Computed values

According to r2SCAN, orthorhombic ScTa2C3 [No. 71] has an atomic volume of 11.4 Å3/atom.

At the r2SCAN level, tetragonal ordered Sn0.25Ge0.75 [No. 115] shows an atomic volume of 25.8 Å3/atom.